Calculated properties

At the r²SCAN and r²SCAN+rVV10 level, BaAgNbSe4 [P21/m] (remark: has imaginary modes) shows an ε∞ of 6.57, a refractive index of 2.56, a birefringence of 0.187, a below-bandgap Fresnel reflectance of 0.192, an optical polarizability of 31.1 Å³ per formula unit and a maximum polar LO phonon wavenumber of 351 cm^-1.

According to r2SCAN meta-GGA, Na₆BeS₄ [P6₃mc, #186] has a single-axis rms displacement u_rms (Na, 298 K) of 0.134 Å, a single-axis rms displacement u_rms (Be, 298 K) of 0.108 Å and a single-axis rms displacement u_rms (S, 298 K) of 0.106 Å.

At the r2SCAN meta-GGA level, Zn4Se3S [R3m] shows a first moment of the normalized zinc partial phonon density of states of 147 cm^-1, a first moment of the normalized selenium partial phonon density of states of 165 cm^-1 and a first moment of the normalized sulfur partial phonon density of states of 258 cm^-1.

According to r²SCAN + spin-orbit coupling, electrons in SmOCl [P4/nmm] has a Seebeck coefficient α for a doping density of 1e+18/cm³ at 300 K of -410 μV/K, a Seebeck coefficient α for a doping density of 1e+19/cm³ at 300 K of -219 μV/K, a Seebeck coefficient α for a doping density of 1e+20/cm³ at 300 K of -71 μV/K and a Seebeck coefficient α for a doping density of 1e+21/cm³ at 300 K of -57 μV/K.

According to r²SCAN+rVV10, Sr₂Ca₂Sb₂O [I4/mmm, #139] (for T = 600 K) has a cubic force at classical thermal amplitudes (% of harmonic) of 22, a percent 4-phonon contribution to τ⁻¹ of heat-carrying phonons of 22 and an off-diagonal contribution to lattice thermal conductivity in percent of 9.

According to r²SCAN+rVV10, CdIn₄P₄Se [R3m, #160] has a vibrational free energy at 50 K of 34 meV/atom, a vibrational free energy at 100 K of 29 meV/atom, a vibrational free energy at 200 K of 9 meV/atom, a vibrational free energy at 298 K of -22 meV/atom, a vibrational free energy at 600 K of -158 meV/atom and a vibrational free energy at 1000 K of -397 meV/atom.

At the r2SCAN meta-GGA level, Na₂Ca₃Si₃O₁₀ [C2/c, #15] shows a maximum polar LO phonon wavenumber of 1061 cm^-1.

At the r²SCAN and r²SCAN+rVV10 level, antifluorite K2Se [Fm-3m] shows a maximum polar LO phonon wavenumber of 173 cm^-1.

At the HSE06 hybrid DFT level, the oxygen 1s core state in 2H-YCuO₂ [P6₃/mmc, #194] shows a binding energy EB (E_VBM = 0) of 527.94 eV.

At the r2SCAN meta-GGA level, CaGaIrO₆ [P3̄1c, #163] (for T = 300 K) shows a phononic part of the thermal conductivity of 4.2 W m⁻¹ K⁻¹, a phonon thermal conductivity of the isotopically pure crystal of 4.2 W m⁻¹ K⁻¹, a lattice thermal conductivity κL for 100 nm grains of 3.0 W m⁻¹ K⁻¹, a phononic thermal diffusivity of 1.7 mm²/s, an isochoric volumetric heat capacity of 2.54 MJ/(m³ K) and an anharmonic phonon line width in % of frequency (heat-capacity-weighted average) of 3.2.

According to r2SCAN meta-GGA, 3C-SiC [F4̄3m, #216] has a specific heat at constant volume at 298 K of 0.660 J/(g K).

At the r²SCAN + spin-orbit coupling level, electron transport in tetragonal TmAgTe₂ (remark: The undoped crystal's own electrons and holes change the coefficient by 10 μV/K or more up to 10¹⁸ per cm³ at 900 K, and the second set's often at heavier doping and lower temperature too. Those values hang on the gap, and on giving electrons and holes the same relaxation time. r2SCAN usually makes a gap too narrow. In the DFT code and without spin-orbit coupling, HSE06 gives these bands a gap of 1.40 eV) shows a Seebeck coefficient α for a doping density of 1e+18/cm³ at 900 K of -623 μV/K, a Seebeck coefficient α for a doping density of 1e+19/cm³ at 900 K of -475 μV/K, a Seebeck coefficient α for a doping density of 1e+20/cm³ at 900 K of -284 μV/K and a Seebeck coefficient α for a doping density of 1e+21/cm³ at 900 K of -128 μV/K.